Task: estimate the r2SCAN on r2SCAN+rVV10 geometries result for a surface Zn atom (bonded to 3 O, and to N of the adsorbate; 1.1 Å below the adsorbate-free surface's top heavy atom) beside the adsorbed product of the step OH* + aniline → NHPh* + H2O on hydroxylated wz-ZnO(0001) (5.6 μ-OH nm⁻²) (coverage 0.92 per nm²) (remark: the slab has an unscreened polarization field; the product may have lower forms).
Answer: ground-state Bader charge of Zn 1.26 e and atoms-in-molecules (AIM) charge on Zn with the core vacancy present and its charge counted 1.84 e

Task: estimate the r2SCAN result for a substitutional Re impurity at the Ga site in InGaZnO₄ in P2/m (Ga and Zn ordered in rows, charge +4).
Answer: average net Bader charge of 4 zinc atoms at a distance of 3.5 Å from the defect centre 1.34 e, Bader charge on a single O atom at 3.7 Å from the defect centre -1.28 e and Bader charge on a single In atom at 3.8 Å from the defect centre 1.94 e